a single Mo adatom on Mo(110) with Ti in a quarter of its top layer by r²SCAN+rVV10 (remark: the added element's arrangement is assumed) -> adatom–Mo bond length (shortest) at the lowest-barrier diffusion transition state 2.28 Å, perpendicular height at the transition state for the most favourable hop, referenced to the clean surface's highest atom 1.76 Å, atoms-in-molecules (AIM) charge at the saddle point of the minimum-barrier hop -0.25 e, adatom spin moment magnitude (Hirshfeld) at the lowest-barrier hopping saddle point 0.00 μB